ωB97M-V/SMD//B3LYP-D4 predicts that the aqueous cleavage of the Si-Cl bond of Si(OSiH3)2(OH)-Cl (a cluster model of SiO2 with leftover Cl) by HF (3 additional explicit water molecules, 1 M etchant, associative mechanism) (remark: this method missed its lab check) has a gas-phase electronic contribution to the activation free energy at 25 °C of -2.0 kJ mol⁻¹, a solvation part of ΔG_act (continuum model, T = 25 °C) of -15.5 kJ mol⁻¹, a ZPE correction to the activation free energy at 25 °C of 6.4 kJ mol⁻¹, a thermal enthalpy contribution to ΔG‡ at 25 °C of -2.3 kJ mol⁻¹ and a -TΔS term in the Gibbs free energy barrier at 25 °C of 58.4 kJ mol⁻¹.
r2SCAN on r2SCAN+rVV10 geometries predicts that an m-Hf0.5Zr0.5O2 (110) slab in vacuum (P21/c, 8 cation layers) (Hf planes alternating with Zr planes, H2O coverage: 2 per 38 Å² cell on each face) (remark: not checked against measurements; sensitive to the arrangement of H) has an absolute vacuum-level difference between the two surfaces of 0.02 eV.
PBEsol ΔSCF on r2SCAN+rVV10 geometries gives a Hf atom (in Cl3H3HfO4Ta; bonded to 2 O and 3 Cl, and to O of the surface) of the adsorbed product of the step Ta-O-H* + HfCl4 → Ta-O-HfCl3* + HCl (earlier: TaCl5 binds at O-H and loses Cl as HCl, then H2O replaces the grafted group's Cl with OH, releasing HCl (four times)) on α-cristobalite SiO2(101) with 4.9 Q³ silanols/nm² (adsorbate coverage of 0.61 per nm²) (remark: not checked against measurements; the product may have lower forms; less sure for a transition metal in a compound) a Hf 4f7/2 BE shift from Hf with 4 bonded Cl neighbors in HfCl4 vapor of -1.43 eV.
optB88-vdW//rev-vdW-DF2 gives an adlayer of tmm on Ru(10-15) (1.35 nm² cell, tmm: trimethylenemethane) (remark: lies above a mixture of thinner and denser layers in rev-vdW-DF2) an average formation energy per adsorbate at a coverage of 2.2 nm⁻², relative to gas-phase CH4 and H2 of 2.19 eV.
GGA-PBEsol gives Ca-substituted wurtzite ZnO (16.7% cation-site substitution) (zero stress, one Zn40Ca8O48 special quasirandom structure (SQS)) (remark: not checked against measurements) a thickness-mode electromechanical coupling coefficient kt² of 13.0 %.
r²SCAN predicts that an O atom (neighbours Ga at 1.85 Å (which has 4 O), Zn at 1.93 Å (4 O), Zn at 1.98 Å (5 O); 2.59 Å from the defect) at interstitial H (charge 0; as H on metal; nearest metals Zn at 1.7 Å, Ga at 2.3 Å, Ga at 2.6 Å, Ga at 2.9 Å and Ga at 3.0 Å) in In-Ga-Zn oxide (amorphous, 1:2:1 metal atomic ratio) (remark: a learned potential made the glass; this form is never the stable one in HSE06) has a ¹⁷O isotropic hyperfine coupling constant of -17.5 MHz, a smallest-magnitude principal value of the ¹⁷O hyperfine tensor of -2.2 MHz, an intermediate-magnitude principal value of the ¹⁷O hyperfine tensor of -2.5 MHz and a principal value of A(¹⁷O) with the largest magnitude of -47.7 MHz.
rev-vdW-DF2 on r2SCAN+rVV10 geometries gives Mn single atom on freestanding graphene with a one-hexagon pore whose 6 edge atoms are singly passivated by H (remark: the same calculation in r2SCAN+rVV10 missed its lab check) an adsorption energy at the most stable site, relative to the isolated atom (positive = bound) of 0.62 eV, a saddle-point energy for permeation relative to the free atom of 0.48 eV, an energy of the most strongly bound site measured from the adatom state on the pristine sheet of -0.43 eV and a transition-state energy of through-layer migration, adatom on the pristine layer as reference of 0.67 eV.
HSE predicts that N on O's site next to N on O's site in wurtzite ZnO (P63mc) (charge -1, spin 1/2, about Cs symmetry, nucleus: Zn with 1 N at 1.93 Å and 3 O at 2.00 to 2.01 Å, 1.93 Å from the atom with the most spin, mean of 2 alike) (remark: the isotropic part lacks core polarization) has an a_iso(⁶⁷Zn) of -16.1 MHz and a ⁶⁷Zn dipolar hyperfine coupling T (A∥ = a_iso + 2T) of -1.11 MHz.
HSE06 ΔSCF on r2SCAN geometries predicts that an O atom (of a hydroxyl; neighbours In at 2.23 Å (which has 5 O), In at 2.26 Å (5 O), Zn at 2.37 Å (4 O); H at 0.966 Å; 0.97 Å from the defect) at interstitial H (charge +1; as a hydroxyl; nearest metals In at 2.7 Å, In at 2.8 Å, Zn at 2.9 Å, In at 3.2 Å and In at 3.6 Å) in InGaZnO4 in a low-density amorphous state at 4.75 g/cm³ (remark: a learned potential made the glass; includes a lasting rearrangement of the glass; without the cell's charged background, about 0.2 eV higher per unit of positive charge) has an E_B(O 1s) − ⟨E_B(O 1s, defect-free film)⟩ of 1.96 eV.
ωB97X-D3(BJ) gives the encounter complex of W(CO)5 and CH3OH en route to the oxidative-addition product WH(CH3O)(CO)5 in the gas phase (multiplicity = 1) an O–H distance (bond broken in the reaction) of 0.96 Å, a Mayer bond order of the reaction's scissile O–H bond of 0.95, a W–O distance (bond formed in the reaction) of 2.33 Å, a Mayer bond order for the tungsten–oxygen bond established in the course of the reaction of 0.25, a W–H distance (bond formed in the reaction) of 2.82 Å and a Mayer bond order for the tungsten–hydrogen bond established in the course of the reaction of 0.00.
GGA-PBEsol predicts that Ir4LaB4 (P4_2/n) (r2SCAN-relaxed structure) has a resistivity–mean free path product for transport along a, constant-λ approximation of 50.5 ×10⁻¹⁶ Ω m², a ρ₀λ product along c (constant mean free path approximation) of 15.8 ×10⁻¹⁶ Ω m² and a resistivity × mean free path (constant MFP, based on direction-averaged conductivity) of 29.2 ×10⁻¹⁶ Ω m².
r²SCAN predicts that the point defect Sb_{Si} in β-Si3N4 (net magnetization 1 μB (q = -2), 0 μB (q = -3)) (remark: it has rearranged away from the named sites; one vibration describes it poorly; such values missed their lab check) has a HR factor, q = -2, starting at the q = -3 geometry of 35, a ħω_eff, charge state q = -2, along the -2/-3 configuration coordinate of 40 meV, a HR factor, q = -3, starting at the q = -2 geometry of 22, a ħω_eff, charge state q = -3, along the -2/-3 configuration coordinate of 42 meV and a PL band width W(0 K) for hole capture by the -3 state of 0.47 eV.